DFT results

gaseous 2,2,6,6-tetramethyl-3,5-heptanedione (enol) (Hthd), C atom (bonded to 4 C; C-C 1.53 to 1.54 Å), isolated molecule by r2SCAN ΔSCF on r2SCAN+rVV10 geometries → C 1s BE (vs. E_vac, one-point calibration to experiment) 290.72 eV, C 1s binding energy shift relative to C bonded to 4 H in gas-phase CH4 -0.12 eV, initial-state contribution to the C 1s core-level shift relative to C bonded to 4 H in gas-phase CH4 1.23 eV, final-state contribution to the C 1s core-level shift relative to C bonded to 4 H in gas-phase CH4 -1.35 eV
hexagonal palladium silicide (P-62m), freestanding 0.32 nm (11-20) film, 5 atomic layers, unlike faces with the top one Pd-terminated and cut 0.44 Å above the next Pd layer, 300 K, current along [1-100] by r²SCAN (remark: not checked against measurements) → ballistic conductance divided by width (G_b/W) 1.86 G₀/nm, ballistic conductance per unit area 0.445 ×10¹⁵ S/m², bulk-normalized ballistic conductance per area 1.27, bulk-normalized conductivity (CRTA, same τ as bulk) 0.681
Ir(111), with a quarter layer of O in fcc hollows (2×2), Cl atom (bonded to Ta, and to Ir of the surface; one of 2 alike) of intact adsorbed TaCl5, coverage 0.98 per nm² by r2SCAN on r2SCAN+rVV10 geometries (remark: at best metastable, as a reacted form is lower; a bond of the surface opens) → Q_Bader of Cl (ground state) -0.46 e, atoms-in-molecules (AIM) charge on Cl with the core vacancy present and its charge counted 0.03 e, adsorbate Bader electron gain in the core-hole state (overstates charge transfer) 0.58, spread of the Cl 2p3/2 initial-state shifts across like atoms (highest minus lowest) 0.07 eV
indium phosphide, N_P, neutral, 1e20 defects/cm³ by HSE06 (partly with r2SCAN force constants) + T-matrix and Boltzmann transport (remark: the same calculation in r2SCAN missed its lab check) → relative reduction in κ_ph (300 K) 35 %, 1/κ_defective − 1/κ_pristine at 300 K 7.4 m K/kW
α-AlF3 (R-3c), N on F's site by HSE06 (remark: this charge state isn't settled) → nearest-neighbor N-F distance (charge state +3) 1.34 Å, N dopant offset from the lattice site at q = +3 1.34 Å, nearest-neighbor N-Al distance (charge state +1) 2.25 Å, N dopant offset from the lattice site at q = +1 0.50 Å, nearest-neighbor N-Al distance (charge state -1) 1.79 Å, N dopant offset from the lattice site at q = -1 0.26 Å
gaseous Hf(NH2)3, name: triamidohafnium by r2SCAN-D4//ωB97X-D3(BJ) (remark: not checked against measurements) → IE_v 6.02 eV, adiabatic ionization potential 5.83 eV, electron affinity at the fixed neutral geometry 0.00 eV, adiabatic electron affinity 0.08 eV, first VDE of the corresponding monoanion 0.29 eV
hydroxylated α-Al2O3(0001), with 15.3 bridging OH per nm², O atom (in C3H8AlO2; bonded to H and Al) of the adsorbed product of the step O-AlMe(OiPr)* + H2O → O-Al(OH)(OiPr)* + CH4 (earlier: AlMe2(OiPr) monomer binds at O-H and loses Me as CH4), coverage 0.73 per nm² by r2SCAN+rVV10 (remark: the product may have lower forms) → bond distance R(O–H) 0.96 Å, bond distance R(O–Al) 1.74 Å, vertical position with respect to the top non-H surface atom prior to adsorption 2.5 Å
Ru(CO)2* → Ru(CO)* + CO* on Ru(10-15) by r2SCAN+rVV10//rev-vdW-DF2 (remark: this method puts whole depositions too far uphill) → energy of reaction with all species adsorbed separately -0.30 eV